At the PBEsol level, a substitutional gallium dopant in copper (remark: this method missed its lab check) shows an elastic dipole P, with P_ij = P δ_ij (positive for expansion of the host) of 3.0 eV.
At the r2SCAN level, a hydrogen-for-nitrogen substitution in titanium mononitride (remark: not checked against measurements) shows an elastic dipole P, with P_ij = P δ_ij (positive for expansion of the host) of -0.8 eV.
At the RPBE level, a substitutional zinc dopant in bcc tantalum metal (remark: the same calculation in PBEsol missed its lab check) shows an elastic dipole P, with P_ij = P δ_ij (positive for expansion of the host) of -3.3 eV.
At the RPBE level, F on C's site in rock-salt TaC (space group Fm-3m) (remark: not checked against measurements) shows an elastic dipole P, with P_ij = P δ_ij (positive for expansion of the host) of 11.6 eV.